Calculated properties

CaTiIrAl (F-43m) by LDA => K0 141 GPa
GdSb2O4Cl (P4/mmm) by PBEsol => K0 85 GPa
CsAg2Br3 (Cmcm) by PBEsol => K0 12 GPa
Fe4Pt3Ag2 (C2/m) by EAM (force field) => K0 191 GPa
ordered Cs0.75Na0.25O2 (C2/m) by SevenNet-l3i5 (machine-learned potential) => K0 20 GPa
ordered Hg0.8Cd0.2Se0.8Te0.2 (Imm2) by PET-OMat-S+D3(BJ) (machine-learned potential) => K0 46 GPa
Ga4SbN3 (P63mc) by r2SCAN => K0 117 GPa
UV2 (Fd-3m) by r2SCAN => K0 153 GPa
TaPt6Sn (P4/mmm), on the lattice of TaPt6Ga by r2SCAN => K0 303 GPa
ordered TiW0.5Mo0.5C2 (C2/m) by PET-OMat-S (machine-learned potential) => K0 294 GPa
Ti15Ru (Pm-3m) by PET-OMat-S (machine-learned potential) => K0 101 GPa
TiTaGaC (P-3m1) by PET-MAD-S 1.6 (machine-learned potential) => K0 158 GPa
C3H3ClN2O3 (P21/m) by r2SCAN+D3(BJ) => K0 11 GPa
Pd2Cu3 (I4/mmm) by PET-MAD-S 1.6 (machine-learned potential) => K0 153 GPa
MnNi3Al2 (P4/mmm) by PBEsol => K0 171 GPa
C3H5NTe2 (P-1) by rVV10 => K0 12 GPa
C5H3I2N (Fmm2) by BEEF-vdW => K0 6 GPa
Ti2ZnN (R-3m) by PET-MAD-S 1.6 (machine-learned potential) => K0 142 GPa
Hf2GaSi2 (Immm) by PET-OMat-S (machine-learned potential) => K0 127 GPa
K4CdAs2 (R-3m) by BLYP+D3(BJ) => K0 19 GPa
MoNi4 (R-3m), on the lattice of MoPd4 by EAM (force field) => K0 67 GPa
Mg2CdZnS4 (P3m1) by MACE-MPA-0 (machine-learned potential) => K0 56 GPa
Nb3Ru5Ni4 (Pmmm) by PBEsol => K0 268 GPa
FrCrS2 (R-3m) by r2SCAN => K0 57 GPa
Cs2CoSeSF (Cm) by PBEsol (remark: doubtful: it relaxed to a cell whose proportions differ from the given one's by over 8%) => K0 52 GPa
CrPdNi2 (F222) by MACE-MPA-0 (machine-learned potential) => K0 168 GPa
Pt2NiSn (P4/mmm) by PBEsol => K0 217 GPa
Ca3TeO6 (R-3) by MACE-MPA-0 (machine-learned potential) => K0 103 GPa
ScPd (Cmmm) by PBEsol (remark: doubtful: it relaxed to a cell whose proportions differ from the given one's by over 8%) => K0 124 GPa
chalcopyrite BeCN2 (I-42d) by PBEsol => K0 330 GPa
Rb2SeBr6 (Fm-3m), on the lattice of Rb2SeCl6 by r2SCAN => K0 38 GPa
ordered MgP0.5Sb1.5 (Cmc21) by PET-MAD-S 1.6 (machine-learned potential) => K0 35 GPa